We ran DFT-PBE on orthorhombic In₃N₂As (space group No. 44) and found that its near-Fermi-level density of states (DOS, window half-width ≈ 0.2 eV) is 0.089 states/eV per atom. When orthorhombic BiAs₃Se₂Te₄ (space group No. 44) (keeping the BiP₃Se₂Te₄ lattice) is calculated with SCAN, the near-Fermi-level density of states (DOS, window half-width ≈ 0.2 eV) is 0.501 states/eV per atom. We ran DFT-PBEsol on tetragonal Ba₂ZrTe₄ (space group No. 139) (remark: doubtful) and found that its near-Fermi-level density of states (DOS, window half-width ≈ 0.2 eV) is 0.120 states/eV per atom. We ran MS2 on rock salt tantalum(IV) carbide and found that its near-Fermi-level density of states (DOS, window half-width ≈ 0.2 eV) is 0.308 states/eV per atom and its ⟨vF⟩ is 9.778 10⁵ m/s. We ran DFT-PBE on tetragonal CoAl₃ (space group No. 123) and found that its near-Fermi-level density of states (DOS, window half-width ≈ 0.2 eV) is 0.464 states/eV per atom, its ⟨vF⟩ is 5.740 10⁵ m/s, its arithmetic mean of the Voigt and Reuss shear moduli is 30.37 GPa, its E_VRH is 83.09 GPa, its C11 is 224.2 GPa and its C12 is 56.63 GPa. When Fe2OSe (space group R-3m) (on the lattice of Cd2OSe) is calculated with revPBE, the near-Fermi-level density of states (DOS, window half-width ≈ 0.2 eV) is 0.843 states/eV per atom, the ⟨vF⟩ is 1.660 10⁵ m/s, the spin polarisation in the vicinity of the Fermi level is -55.46 % and the highest spin magnetic moment among all atomic sites is 3.546 Bohr magnetons. We ran DFT-r2SCAN on tetragonal W₂Ge₃C₅ (space group No. 119) and found that its near-Fermi-level density of states (DOS, window half-width ≈ 0.2 eV) is 0.332 states/eV per atom. We ran rSCAN on ε-elemental iron ([112̄0] axis strained uniaxially by +1.5%) (remark: doubtful) and found that its near-Fermi-level density of states (DOS, window half-width ≈ 0.2 eV) is 1.214 states/eV per atom and its ⟨vF⟩ is 3.679 10⁵ m/s. When half-Heusler DyPdBi is calculated with DFT-PBEsol (remark: not the ground state), the near-Fermi-level density of states (DOS, window half-width ≈ 0.2 eV) is 2.900 states/eV per atom, the ⟨vF⟩ is 0.547 10⁵ m/s, the spin polarisation in the vicinity of the Fermi level is -92.05 % and the highest spin magnetic moment among all atomic sites is 4.697 Bohr magnetons. We ran DFT-PBEsol on orthorhombic Sc₂Sb₂SeSTe₄ (space group No. 44) (remark: doubtful) and found that its near-Fermi-level density of states (DOS, window half-width ≈ 0.2 eV) is 0.446 states/eV per atom. When CdAl2Bi2 (space group Cmmm) is calculated with vdW-DF2, the near-Fermi-level density of states (DOS, window half-width ≈ 0.2 eV) is 0.504 states/eV per atom. When trigonal Si₃Ge₂Sn (space group No. 156) is calculated with PW91, the near-Fermi-level density of states (DOS, window half-width ≈ 0.2 eV) is 0.084 states/eV per atom.